compound, system, functional, remark, result
"fluorinated monoclinic HfO2(001), with 7.6 bridging F per nm²", "F atom (bonded to Mo, and to Hf of the surface; one of 3 alike) of intact adsorbed MoF6, coverage 0.95 per nm²", PBEsol ΔSCF on r2SCAN+rVV10 geometries, "not checked against measurements; one of several forms of this termination; the surface is metastable, as it has a lower form; partly dissociated, with a bond stretched by over 18%; at best metastable, as a reacted form is lower", ΔBE(F 1s) vs. F bonded to Mo in MoF₆(g) -2.10 eV
"hydroxylated α-Al2O3(0001), with 15.3 bridging OH per nm²", "F atom (in a molecule with no bond to the surface; bonded to C; one of 6 alike) of intact adsorbed hexafluoroacetylacetone (enol), coverage 0.73 per nm²", r2SCAN ΔSCF on r2SCAN+rVV10 geometries, "not checked against measurements; at best metastable, as a reacted form is lower; less sure, as electrons probably drifted into a level that the hole pulls down", "core-level F 1s binding-energy shift relative to F bonded to C in gaseous Hhfac, a mean over 6 such atoms -0.99 eV; final-state (screening) part of the F 1s shift (relative to F bonded to C in gaseous Hhfac, a mean over 6 such atoms) -0.82 eV"